r²SCAN+rVV10 shifted to the HSE06 gap gives tetragonal Tl3Ge2Br2Cl5 in I4/mmm, no. 139 a computed energy difference ΔE (absorption onset minus band gap) of 0.01 eV, a direct absorption onset at α = 10 μm⁻¹ of 2.46 eV, a direct absorption coefficient at 589 nm of 5.7 per μm and a η_max of an ideal 0.5 μm thick solar cell (direct transitions only) of 28.3 %. r²SCAN gives Ca2Pd4Ga5 in Fmmm a σ_abs/V for a small spherical nanoparticle in water at λ = 400–700 nm of 25 μm²/μm³ and a σ_abs/V for a small spherical nanoparticle in water at λ = 700–1350 nm of 6.6 μm²/μm³. r²SCAN gives agmantinite (Ag2MnSnS4) a V/N of 24 Å3/atom. r²SCAN+rVV10 gives C9H10N2 in P21 an effective mass of electrons of 1.50 m0. r²SCAN+rVV10 gives rhombohedral CrZr3S8 in R-3m, no. 166 an average Bader volume per Cr atom of 9.7 Å^3, an average Bader volume per Zr atom of 12.2 Å^3 and an average Bader volume per S atom of 27.2 Å^3. r²SCAN predicts that hexagonal Sc3IrIn2Al3 in P-62m, no. 189 has a scandium electric field gradient (Vzz) of 1.38 ×10²¹ V/m², an EFG asymmetry (Sc) of 0.23, a Sc quadrupolar coupling constant CQ (absolute value) of 7.32 MHz, a highest Sc NQR frequency of 1.56 MHz, an indium electric field gradient (Vzz) of -8.19 ×10²¹ V/m² and an EFG asymmetry (In) of 0.00. r²SCAN+rVV10 shifted to the HSE06 gap gives rhombohedral RbKB2Br8 in R-3, no. 148 a direct absorption onset at α = 1 μm⁻¹ of 6.04 eV, a computed energy difference ΔE (absorption onset minus band gap) of 0.13 eV, a direct absorption onset at α = 10 μm⁻¹ of 6.31 eV, a direct absorption coefficient at 589 nm of 0.00 per μm and a η_max of an ideal 0.5 μm thick solar cell (direct transitions only) of 0.0 %. r²SCAN predicts that RbNaN4 in I41/amd has a plasma energy ħω_p of 2.00 eV, a r.m.s. Fermi speed of 2.85 ×10⁵ m/s, a figure of merit ρ0λ of 39.2 ×10⁻¹⁶ Ω m², a minimum plasma energy ħω_p of 1.15 eV, a maximum plasma frequency of 2.31 eV and a product of bulk resistivity and mean free path (ρ0λ) along the optimal axis of 30.0 ×10⁻¹⁶ Ω m². r²SCAN predicts that LaMgReO6 in P312 has a formation energy of -2.6 eV atom⁻¹. r²SCAN+U predicts that triclinic CrTa2O5N in P1, no. 1 has a maximum spin moment within an atomic sphere of 2.44 Bohr magnetons. r²SCAN+U predicts that tetragonal Li2CeLuF8 in I-4, no. 82 has a magnetic moment of 0.1 μB per atom. r²SCAN+U shifted to the HSE06 gap gives triclinic nickel pyroarsenate (Ni2As2O7) in P1, no. 1 a n (λ = 589 nm, E at 35° to b) of 1.88, a n at 589 nm along the indicatrix axis 17° from the crystallographic c axis of 1.90 and a refractive index for 589 nm light polarised at an angle of 24° to the a-axis of 1.91. r²SCAN predicts that tetragonal thorium oxytelluride (ThOTe) in P4/nmm, no. 129 has an effective mass of electrons of 0.49 m0. r²SCAN gives monoclinic strontium tantalum oxynitride (SrTaO2N) in Cc, no. 9 an elastic constant C44 of 112 GPa, an elastic constant C55 of 110 GPa, an elastic constant C66 of 116 GPa, an elastic constant C15 of 8.2 GPa, an elastic constant C25 of 1.0 GPa and an elastic constant C35 of 3.9 GPa. r²SCAN gives orthorhombic dicopper tin trisulfide (Cu2SnS3) in Cmc21, no. 36 a Cu 3d orbital occupancy per atom of 9.7, an EF-referenced center of mass of the occupied Cu 3d partial DOS of -2.16 eV, a Sn 5s orbital occupancy per atom of 1.3, an EF-referenced center of mass of the occupied Sn 5s partial DOS of -9.13 eV, a Sn 5p orbital occupancy per atom of 1.9 and a S 3p orbital occupancy per atom of 4.8. r²SCAN predicts that Ta2MoPd in P4/mmm has an imaginary part of the dielectric constant due to interband transitions at 3 eV of 21 and an imaginary part of the dielectric constant due to interband transitions at 5 eV of 15. r²SCAN gives monoclinic SrCuIn in C2/m, no. 12 a CIELAB lightness L* of 80, an a* of 4, a color parameter b* of 5 and a chroma in the CIE L*a*b* colour space of 6. r²SCAN predicts that orthorhombic SrYNi2Ge4 in Amm2, no. 38 has a real dielectric function ε1(633 nm) of 2.4 and an Im(ε) at 633 nm of 13. r²SCAN+rVV10 gives rhombohedral TmH2Cl in R-3m, no. 166 a Tm 5d orbital occupancy per atom of 2.0, a H 1s orbital occupancy per atom of 1.2, a VBM-referenced center of mass of the occupied H 1s partial DOS of -4.45 eV, a Cl 3p orbital occupancy per atom of 5.3 and a VBM-referenced center of mass of the occupied Cl 3p partial DOS of -4.55 eV. r²SCAN+rVV10 gives cubic Sr3BiN in Pm-3m, no. 221 a formation energy relative to the convex hull of 0.0 meV/atom, a cohesive energy per atom of 3.75 eV atom⁻¹, a crystal density of 5.74 g cm⁻³ and a spin-orbit-corrected formation energy per atom of -1.094 eV atom⁻¹. r²SCAN gives MoCrRhIr in Pmmm an abs(m_spin) on Mo (SOC) of 0.66 Bohr magnetons, an abs(m_spin) on Cr (SOC) of 2.44 Bohr magnetons and a net spin magnetic moment including spin–orbit interaction of 1.58 μB per formula unit. r²SCAN+U gives rhombohedral InGaCr2O6 in R3, no. 146 a formation energy of -2.2 eV atom⁻¹. r²SCAN predicts that monoclinic Na2BaCuV2O8 in C2/c, no. 15 has a Pugh ratio (K/G) of 2.15, a compressional wave velocity of 5.27 km/s, a vt of 2.82 km/s, a Debye sound velocity vD of 3.15 km/s, a characteristic Debye temperature Θ of 396 K and a κL,min of 1.1 W/m·K. r²SCAN+U gives trigonal SrCoOsO6 in P312, no. 149 an in-plane (ab) electron effective mass of 6.3 m0 and a c-axis electron effective mass of 12 m0. HSE06 gives CsRb2Ga9 in I-4m2 a computed Eg^dir of 0.71 eV and a computed band gap including spin-orbit coupling of 0.47 eV. r²SCAN predicts that tetragonal Y2PdPt3Ge4 in P-4m2, no. 115 has a density of electronic states at εF of 0.49 per eV per atom. r²SCAN gives Bi2MoO6 in Pca21 an electron effective mass mn* (density of states) of 3.2 m0, an effective density of states for electrons at T = 300 K of 1.4e+20 per cm³, an energy distance from the lowest conduction band to the next of 0.00 eV, a mh* of 3.6 m0, a m*_DOS,h of 3.2 m0 and a NV (300 K) of 1.5e+20 per cm³. r²SCAN gives triclinic Cs2H2SiP4O14 in P-1, no. 2 an elastic constant C44 of 8.6 GPa, an elastic constant C55 of 9.3 GPa, an elastic constant C66 of 12.7 GPa, an elastic constant C14 of -4.6 GPa, an elastic constant C15 of 3.5 GPa and an elastic constant C16 of -2.9 GPa. r²SCAN predicts that monoclinic MoSb2S in C2/m, no. 12 has a real dielectric function ε1(633 nm) of 14 and an Im(ε) at 633 nm of 16. r²SCAN predicts that orthorhombic LiY2Ti2O5S2 in Immm, no. 71 has an average Li Bader charge of 0.90 e, an average Y Bader charge of 2.13 e, an average Ti Bader charge of 2.15 e, an average O Bader charge of -1.35 e and an average S Bader charge of -1.34 e. r²SCAN+U predicts that double perovskite Ca2FeWO6 in P21/c has an abs(m_spin) on Fe (SOC) of 3.44 Bohr magnetons. r²SCAN predicts that orthorhombic Ca4AgAu3 in Pmm2, no. 25 has a formation energy of -0.7 eV atom⁻¹.